When Pb5S3Se2 [R-3m] (+1.5% biaxial strain in the (0001) plane) is calculated with GGA-PBE, the calculated electronic band gap is 0.19 eV.
We ran DFT-LDA on tetragonal MnCoPdFe [P4mm] and found that its N(E) within ~0.2 eV of E_F is 1.310 states/eV per atom, its mean magnitude of the group velocity on the Fermi surface is 1.812 10⁵ m/s, its spin polarization near E_F is -21.92 % and its highest spin moment of any atom is 3.194 μ_B.
We ran HSE06@PBE on orthorhombic Rb₂PbO₃ [Cmcm] and found that its calculated electronic band gap is 2.82 eV.
When ZrTiSi2 [Pmc21] (+2% uniaxial strain along [100]) is calculated with DFT-LDA, the N(E) within ~0.2 eV of E_F is 0.282 states/eV per atom, the total energy per atom referenced to zero strain is 3.887 meV atom⁻¹ and the axial stress under uniaxial loading (tensile positive) is 4.135 GPa.
When rhombohedral Li₂TaNbO₆ [R-3] (-4.5% (0001) biaxial strain) is calculated with revPBE, the calculated electronic band gap is 2.95 eV.
We ran GGA-PBEsol on tetragonal EuZrO₂Cl₂ [P4mm] and found that its magnetic moment per atom is 1.14 Bohr magnetons per atom.
In experiments on Co (fcc, Fm-3m), the saturation moment per atom is 1.751 μB (extrapolated from measurements above the hcp-fcc transformation). When face-centered cubic Co (AFM stacking of FM (111) layers) is calculated with GGA-PBE, the magnetic moment per atom is 0.00 Bohr magnetons per atom.
We ran GGA-PBEsol on trigonal Ge₃C [P-3m1] (remark: doubtful) and found that its N(E) within ~0.2 eV of E_F is 0.132 states/eV per atom.